r2SCAN gives a Sb substitutional on Os in monoclinic Cs2K2OsO4 [C2/m] (1 out of 4) (remark: doubtful) an energy of substitution of 0.85 eV.

PBEsol gives a Nb substitutional on Hf in orthorhombic HfZrN2 [Pmmn] (1 out of 8) an energy of substitution of 1.21 eV.

r2SCAN predicts that a Ge substitutional on In in damiaoite (PtIn2) (1 out of 16) has an energy of substitution of 0.62 eV.

MACE-MPA-0 (machine-learned potential) gives an Ag substitutional on Au (site 2 of 3) in orthorhombic YPd4Au3 [Pmma] (1 out of 12) an energy of substitution of 0.33 eV.

HSE06 gives a Na substitutional on Ca (4-fold site) in orthorhombic Ca5Ga3 [Fmmm] (1 out of 20) (remark: doubtful: it includes the strain energy of another functional's geometry) an energy of substitution of 0.59 eV.

AM05 predicts that a Pb substitutional on Al (site 1 of 2) in monoclinic InAl2As3 [Cc] (1 out of 12) (remark: doubtful: it includes the strain energy of another functional's geometry) has an energy of substitution of 1.68 eV.

r2SCAN gives a Ga substitutional on Sc (site 2 of 3) in monoclinic Y2Sc3AlN6 [C2] (1 out of 9) an energy of substitution of 3.99 eV.

PBEsol predicts that a S substitutional on Sb in orthorhombic In3AlAs3Sb [Pmm2] (1 out of 4) has an energy of substitution of -0.49 eV.

r2SCAN gives a Sn substitutional on Al in hexagonal Hf2PdAl3 [P6_3/mmc] (1 out of 18) an energy of substitution of 0.78 eV.

HSE06 gives a Ni substitutional on Nb (3-fold site) in trigonal Ba5Nb4O15 [P-3m1] (1 out of 4) an energy of substitution of 10.81 eV.

r2SCAN+rVV10 gives Ni substituting for Co (next to 8 Si) in VCo3Si5 [I-4m2] (1 in 12) an energy of substitution of -0.34 eV.

r2SCAN predicts that an In substitutional on Fe (15-fold site) in xifengite (Fe5Si3) (1 out of 20) has an energy of substitution of 1.89 eV.

PET-OMat-S (machine-learned potential) gives a Ta substitutional on Ti (site 2 of 2) in orthorhombic CaTi3Bi4 [Fmmm] (1 out of 12) an energy of substitution of 1.08 eV.

PBEsol predicts that Mg substituting for Li (site 2 of 5) in Li4TeO5 [P-1] (1 in 16) has an energy of substitution of -0.16 eV.

HSE06 predicts that a N substitutional on S in orthorhombic Sr2Fe3O3S2 [Pbam] (1 out of 8) has an energy of substitution of 4.13 eV.

optB88-vdW gives a Se substitutional on S (site 6 of 8) in monoclinic Hf2ZrTaS8 [Cm] (1 out of 16) (remark: doubtful: it includes the strain energy of another functional's geometry) an energy of substitution of 0.66 eV.

AM05 gives a Li substitutional on Zn in tetragonal La3Zn2Ga [P4/mmm] (1 out of 8) (remark: doubtful: it includes the strain energy of another functional's geometry) an energy of substitution of 0.62 eV.

PET-OMat-S (machine-learned potential) predicts that Ru substituting for V (site 1 of 3) in V5S8 [C2/m] (1 in 10) has an energy of substitution of 1.16 eV.

PBEsol gives a Ba substitutional on Ti in cubic titanium(IV) sulfide (1 out of 16) (remark: doubtful) an energy of substitution of 2.46 eV.

r2SCAN gives Pt substituting for Rh in Y2IrRh [P4/mmm] (1 in 8) an energy of substitution of -0.78 eV.

PBEsol gives S substituting for Se (site 1 of 8) in a sheet of Hf3Ti2Se8Te2 (1 in 16) an energy of substitution of -0.36 eV.

HSE06 gives a Ga substitutional on Si (site 4 of 7) in orthorhombic SnGe2Si7 [Imm2] (1 out of 35) (remark: doubtful: it includes the strain energy of another functional's geometry) an energy of substitution of 0.53 eV.

r2SCAN gives As substituting for S in SrLa2S2F4 [I4/mmm] (1 in 8) an energy of substitution of 3.40 eV.

PET-OMAD-S (machine-learned potential) gives Sc substituting for Ag in PtAg3 [Pm-3m] (1 in 24) an energy of substitution of -2.67 eV.

MACE-MPA-0 (machine-learned potential) predicts that a Ta substitutional on Zr in orthorhombic BZO (BaZrO3) [Imma] (1 out of 8) has an energy of substitution of 0.97 eV.

PET-OMat-S (machine-learned potential) predicts that a Fe substitutional on Co (site 3 of 3) in rhombohedral IrCo7Si8 [R3] (1 out of 14) has an energy of substitution of 0.17 eV.

PBEsol gives a Bi substitutional on Te (site 2 of 2) in rhombohedral Zn4S3Te [R3m] (1 out of 6) an energy of substitution of 1.59 eV.

PET-OMAD-S (machine-learned potential) predicts that Cd substituting for Mg in MgMoRh2 [P4/mmm] (1 in 8) has an energy of substitution of 0.51 eV.

mBEEF predicts that an Al substitutional on In in monoclinic La4RhIn [C2/c] (1 out of 4) (remark: doubtful: it includes the strain energy of another functional's geometry) has an energy of substitution of 0.59 eV.

HSE06 predicts that a Co substitutional on Ni in cubic NiAlGe [F-43m] (1 out of 8) has an energy of substitution of 0.99 eV.

PBEsol predicts that an As substitutional on P (next to 4 In) in tetragonal In4AlP4Sb [I-4m2] (1 out of 12) has an energy of substitution of 0.03 eV.

revTPSS predicts that a Cu substitutional on Pt in tetragonal Mg2PtSn [P4/mmm] (1 out of 8) (remark: doubtful: it includes the strain energy of another functional's geometry) has an energy of substitution of 1.52 eV.